DFT results

When the (11-20) face of Co2PtNi2 [#160] (d_slab = 7.7 Å) is calculated with EAM (force field), the E_surf is 2.30 J m-2. We ran revPBE+D3(BJ) on the (0001) face of InC [#194] (d_slab = 5.0 Å) (remark: doubtful: it includes the strain energy of another functional's geometry) and found that its E_surf is 0.71 J m-2. We ran LDA on the (100) face of CaMgH4 [#11] (d_slab = 5.8 Å) and found that its E_surf is 1.15 J m-2. When the (311) face of fluorite-type SrF2 (d_slab = 5.3 Å) is calculated with PBE, the E_surf is 0.87 J m-2. As measured, SrF2 (fluorite, Fm-3m) has a surface energy of 0.26 J/m² (controlled cleavage). When the (001) face of scheelite-type HfGeO4 (d_slab = 10.4 Å) is calculated with PBE (remark: doubtful: it includes the strain energy of another functional's geometry), the E_surf is 0.85 J m-2. When the (11-20) surface of AuCu2 [P-3m1] (4.1 Å film) is calculated with PBE, the E_surf is 1.19 J m-2. We ran PBE+D3 on the (11-20) face of Al2PAs [#160] (d_slab = 4.0 Å) (remark: doubtful: it includes the strain energy of another functional's geometry) and found that its E_surf is 0.84 J m-2. We ran LDA on the (110) face of Fe2PtPd [#47] (d_slab = 4.3 Å) (remark: doubtful: it includes the strain energy of another functional's geometry) and found that its E_surf is 2.40 J m-2. When the (001) face of AuGa [#62] (d_slab = 16.1 Å) is calculated with optB88-vdW (remark: doubtful: it includes the strain energy of another functional's geometry), the E_surf is 1.01 J m-2. We ran LDA on the (11-20) surface of MgZnO2 [R-3m] (4.6 Å film) (remark: doubtful: it includes the strain energy of another functional's geometry) and found that its E_surf is 2.46 J m-2. We ran PET-MAD-S 1.6 (machine-learned potential) on the (11-20) face of Ta2AsP [#187] (d_slab = 8.3 Å) and found that its E_surf is 2.33 J m-2. We ran PET-OMAD-S (machine-learned potential) on the (010) face of GeSc2SeTe3 [#44] (d_slab = 14.5 Å) and found that its E_surf is 0.33 J m-2. We ran LDA on the (100) face of K2PtH4 [#139] (d_slab = 11.4 Å) (remark: doubtful: it includes the strain energy of another functional's geometry) and found that its E_surf is 0.33 J m-2. We ran PBEsol+U on the (100) face of WTiO4 [#119] (d_slab = 5.9 Å) (remark: doubtful: it includes the strain energy of another functional's geometry) and found that its E_surf is 1.51 J m-2. When the (010) face of TiNbO4 [#65] (d_slab = 3.4 Å) is calculated with WC (remark: doubtful: it includes the strain energy of another functional's geometry), the E_surf is 1.15 J m-2. When the (11-20) face of In2Al3P2As3 [#160] (d_slab = 8.1 Å) is calculated with LDA, the E_surf is 0.79 J m-2. When the (110) face of TiPdSi [#216] (d_slab = 8.2 Å) is calculated with WC (remark: doubtful: it includes the strain energy of another functional's geometry), the E_surf is 2.30 J m-2. We ran PET-OMat-S (machine-learned potential) on the (100) surface of HfTiGeSi3 [C2] (8.6 Å film) and found that its E_surf is 1.52 J m-2. When the (100) face of Ru2CuAl6 [#12] (d_slab = 12.5 Å) is calculated with PET-MAD-S 1.6 (machine-learned potential), the E_surf is 1.57 J m-2. When the (110) face of Fe2CoCu [#47] (d_slab = 8.3 Å) is calculated with PBEsol (remark: doubtful: it includes the strain energy of another functional's geometry), the E_surf is 2.60 J m-2. We ran EAM (force field) on the (010) face of FeCo2Pt [#12] (d_slab = 5.2 Å) and found that its E_surf is 2.56 J m-2. We ran PBEsol on the (110) face of TaMn2Al [#225] (d_slab = 8.4 Å) and found that its E_surf is 2.73 J m-2. When the (100) face of Pb2SSe [#129] (d_slab = 6.4 Å) is calculated with PBEsol, the E_surf is 0.51 J m-2. When the (010) face of RuAs4 [#14] (d_slab = 10.2 Å) is calculated with PBE, the E_surf is 1.09 J m-2. When the (11-20) face of ZrTiCS [#160] (d_slab = 5.0 Å) is calculated with PBE, the E_surf is 1.92 J m-2. When the (001) face of FeSi-type RhSn (d_slab = 5.1 Å) is calculated with LDA, the E_surf is 1.27 J m-2. We ran LDA on the (100) face of ZrTiO4 [#12] (d_slab = 18.2 Å) (remark: doubtful: it includes the strain energy of another functional's geometry) and found that its E_surf is 1.10 J m-2. When the (11-20) surface of Ti2CN [R-3m] (4.5 Å film) is calculated with PBE, the E_surf is 3.29 J m-2. When the (11-20) face of LuCuNI [#156] (d_slab = 7.4 Å) is calculated with PBE+D3(BJ)+U (remark: doubtful: it includes the strain energy of another functional's geometry), the E_surf is 0.92 J m-2. When the (110) face of Heusler MnRh2Sn (d_slab = 8.8 Å) is calculated with LDA (remark: doubtful: it includes the strain energy of another functional's geometry), the E_surf is 1.79 J m-2. We ran PBE on the (111) face of CeSn3 [#221] (d_slab = 8.2 Å) and found that its E_surf is 0.60 J m-2. We ran PET-OMAD-S (machine-learned potential) on the (001) surface of rock-salt TiN [Fm-3m] (14.9 Å film) and found that its E_surf is 1.36 J m-2.